Computed values

r2SCAN+rVV10 run on BaPdO₄H₄ [I4cm] finished: volume = 12 Å³/atom
PBE run on ScAlB₂O₆ [R-3] finished: volume = 9 Å³/atom
r2SCAN run on Pt₄Co₁₂C [Im-3m] finished: volume = 12 Å³/atom
r2SCAN+rVV10 run on SnAl₂PdBa [P4/nmm] finished: volume = 24 Å³/atom